{"compound": "Cd₂ZnHg₃S₃Se₃", "space_group": "Cm, #8", "method": "DFT (r2SCAN)", "mean interatomic distance between mercury and its 4 nearest neighbouring atoms [Å]": 2.616, "mean interatomic distance between zinc and its 4 nearest neighbouring atoms [Å]": 2.445}
{"compound": "ordered Cs₂Cd₀.₅Hg₀.₅Te₂", "space_group": "I222, #23", "method": "hybrid DFT (HSE06)", "mean interatomic distance between mercury and its 4 nearest neighbouring atoms [Å]": 2.900}
{"compound": "Mg2ZnHgTe4", "space_group": "Pm", "method": "DFT-PBEsol", "mean interatomic distance between mercury and its 4 nearest neighbouring atoms [Å]": 2.815, "mean interatomic distance between zinc and its 4 nearest neighbouring atoms [Å]": 2.652}
{"compound": "AgZnHgGaS₂Se₂", "space_group": "Cm, #8", "method": "DFT-PBEsol", "mean interatomic distance between mercury and its 4 nearest neighbouring atoms [Å]": 2.598, "mean interatomic distance between zinc and its 4 nearest neighbouring atoms [Å]": 2.421}
{"compound": "ordered Cd₀.₆Zn₀.₂Hg₀.₂Se₀.₂Te₀.₈", "space_group": "Pm, #6", "method": "DFT-PBEsol", "mean interatomic distance between mercury and its 4 nearest neighbouring atoms [Å]": 2.811, "mean interatomic distance between zinc and its 4 nearest neighbouring atoms [Å]": 2.650}
{"compound": "Hg2Zn2S3Se", "space_group": "Cm", "method": "hybrid DFT (HSE06)", "mean interatomic distance between mercury and its 4 nearest neighbouring atoms [Å]": 2.563}